Simulation summary

With r2SCAN-L, we obtain for tetragonal CdCuAs in I4<sub>1</sub>md (on the lattice of CaCuAs) a density of states N(E) averaged over approximately E<sub>F</sub> ± 0.2 eV of 0.346 states/eV per atom.